Computed values

Crystal; Space group; Case; Theory; Remark; Net spin moment of the cell [μB]; Largest spin moment on one atom [μB]
cubic BaZrO3; Pm-3m; Fe substituting for Zr, 1 in 8; SCAN; doubtful: the moment doesn't fit the electron count, so bands are partly filled on this k-mesh; 2.175; 1.950
MgCd3Zn2S6; P3m1; Li substituting for Cd (site 2 of 3), 1 in 9; PW91; doubtful; 0.231; 0.043
hexagonal Ge3Si3N8; P-6; aluminum substitutional on germanium (Al_Ge), 1 in 6; PBEsol; doubtful: the moment doesn't fit the electron count, so bands are partly filled on this k-mesh; 0.779; 0.175
Bi2Ti4O11; C2/m; Sn substituting for Bi, 1 in 4; r2SCAN; -; 1; 0.120
GaSe; -; neutral vacant gallium site (Va_Ga) in a sheet, 36-atom cell; revPBE+D3(BJ); doubtful: the moment doesn't fit the electron count, so bands are partly filled on this k-mesh; 0.659; 0.033
tetragonal Be3MgO4; I-42m; gallium substitutional on magnesium (Ga_Mg), 1 in 8; AM05; -; 0.927; 0.251
orthorhombic SnGe2SiO8; Imm2; boron substitutional on germanium (B_Ge) (site 2 of 2), 25% B; PBE; doubtful: the moment doesn't fit the electron count, so bands are partly filled on this k-mesh; 0.829; 0.126
Ta2O5; Pmmn; Cl substituting for O (site 3 of 3), 5% Cl; HSE06; doubtful; 0.000; 0.000
cubic AlF3; Pm-3m; neutral vacant fluorine site (Va_F), 32-atom cell; vdW-DF-C09; -; 1; 0.306
antifluorite K2S; -; arsenic substitutional on sulfur (As_S), 1 in 8; PBEsol+D3(BJ); -; 1; 0.871
trigonal Si; P-3m1; neutral silicon vacancy (Va_Si), 36-atom cell; PBE; doubtful; 0.500; 0.101
orthorhombic LaYAl2O6; Imm2; neutral vacant yttrium site (Va_Y), 40-atom cell; LAK; -; 3; 0.419